r2SCAN+rVV10 predicts that one H2 molecule in amorphous La2Si2O7 (at one cell's lowest site, centred 2.55 Å from the nearest atom of the undisturbed glass, closest contact H to O 2.25 Å, at rest) (remark: a learned potential made the glass) has a harmonic wavenumber of the guest with the glass held still (highest mode) of 4290 cm-1, a harmonic wavenumber of the guest with the glass held still (2nd highest mode) of 620 cm-1, a harmonic wavenumber of the guest with the glass held still (3rd highest mode) of 480 cm-1, a harmonic wavenumber of the guest with the glass held still (4th highest mode) of 420 cm-1, a harmonic wavenumber of the guest with the glass held still (5th highest mode) of 350 cm-1 and a harmonic wavenumber of the guest with the glass held still (6th highest mode) of 310 cm-1. r2SCAN+rVV10 predicts that one He atom in vitreous In2O3 (at one cell's bottleneck, in a ring of 4 In and 4 O atoms, centred 1.41 Å from the nearest atom of the undisturbed glass, closest contact He to In 2.17 Å, at the transition state) (remark: a learned potential made the glass; bonds of the glass change) has a harmonic wavenumber of the guest with the glass held still (highest mode) of 610 cm-1 and a harmonic wavenumber of the guest with the glass held still (2nd highest mode) of 490 cm-1. r2SCAN+rVV10 predicts that one triplet O2 molecule in amorphous SiO_x (x = 1.5) in a supercell of composition Si44O66 (at one cell's bottleneck, in a ring of 7 Si and 5 O atoms, centred 1.99 Å from the nearest atom of the undisturbed glass, closest contact O to O 2.43 Å, at the transition state) (remark: the glass is a bond-switching model; the search can miss sites where the gas takes an electron or reacts) has a harmonic wavenumber of the guest with the glass held still (highest mode) of 1590 cm-1, a harmonic wavenumber of the guest with the glass held still (2nd highest mode) of 290 cm-1, a harmonic wavenumber of the guest with the glass held still (3rd highest mode) of 250 cm-1, a harmonic wavenumber of the guest with the glass held still (4th highest mode) of 190 cm-1 and a harmonic wavenumber of the guest with the glass held still (5th highest mode) of 150 cm-1. r2SCAN+rVV10 gives one triplet O2 molecule in vitreous Sc2O3 (most stable site in a single supercell, center 1.09 Å from the nearest unperturbed host atom, shortest guest–host distance d(O–Sc) = 2.15 Å, static) (remark: a learned potential made the glass; bonds of the glass change; the search can miss sites where the gas takes an electron or reacts; the gas is partly an ion, which semilocal DFT favours; some of the gas's spin passes to the glass) a harmonic wavenumber of the guest with the glass held still (highest mode) of 1140 cm-1, a harmonic wavenumber of the guest with the glass held still (2nd highest mode) of 390 cm-1, a harmonic wavenumber of the guest with the glass held still (3rd highest mode) of 260 cm-1, a harmonic wavenumber of the guest with the glass held still (4th highest mode) of 240 cm-1, a harmonic wavenumber of the guest with the glass held still (5th highest mode) of 230 cm-1 and a harmonic wavenumber of the guest with the glass held still (6th highest mode) of 170 cm-1. r2SCAN+rVV10 gives one He atom in vitreous MgSiO3 (at one cell's bottleneck, in a ring of 3 Mg, 3 Si and 6 O atoms, centred 1.73 Å from the nearest atom of the undisturbed glass, closest contact He to Mg 1.93 Å, at the transition state) (remark: a learned potential made the glass) a harmonic wavenumber of the guest with the glass held still (highest mode) of 760 cm-1 and a harmonic wavenumber of the guest with the glass held still (2nd highest mode) of 520 cm-1. r2SCAN+rVV10 gives one Kr atom in vitreous Al3O3N (at one cell's bottleneck, in a ring of 5 Al, 2 N and 3 O atoms, centred 1.84 Å from the nearest atom of the undisturbed glass, closest contact Kr to N 2.47 Å, at the transition state) (remark: a learned potential made the glass; bonds of the glass change; a lower path may be missing) a harmonic wavenumber of the guest with the glass held still (highest mode) of 270 cm-1 and a harmonic wavenumber of the guest with the glass held still (2nd highest mode) of 210 cm-1. r2SCAN+rVV10 gives one Ar atom in vitreous Hf2Si2O5N2 (transition state with closest guest–host pair Ar···O at 2.51 Å, in one cell's bottleneck centred 1.04 Å from the nearest atom of the glass without the guest) (remark: a learned potential made the glass; bonds of the glass change; what the saddle joins is unconfirmed; the top is approximate, as no saddle converged) a harmonic wavenumber of the guest with the glass held still (highest mode) of 310 cm-1 and a harmonic wavenumber of the guest with the glass held still (2nd highest mode) of 260 cm-1.